Crystal, Case, Theory, Remark, Hafnium 4f7/2 core-electron binding energy shift (ΔCEBE) from the same level in the substrate [eV], Hf 4f7/2 initial-state shift vs. the substrate line [eV], Hf 4f7/2 final-state shift vs. the substrate line [eV]
amorphous HfO₂ with 6.7 OH groups/nm², "surface Hf atom (bonded to 6 O, and to Cl of the adsorbate; 3.1 Å below the adsorbate-free surface's top heavy atom) beside intact adsorbed InCl3, adsorbed at a surface density of 0.84 × 10¹⁴ per cm²", r2SCAN ΔSCF on r2SCAN+rVV10 geometries, "its lab check passed, but had no case like this; one small patch, and a learned potential made the glass; less sure for a transition metal in a compound", 0.65, 0.61, 0.04